At the PBEsol+SOC level, FrCsAgInCl6 in F-43m, #216 (remark: doubtful: it includes the strain energy of another functional's geometry) shows a mixing energy relative to Fr2AgInCl6 and Cs2AgInCl6 in the Fm-3m structure of 0.162 meV atom⁻¹.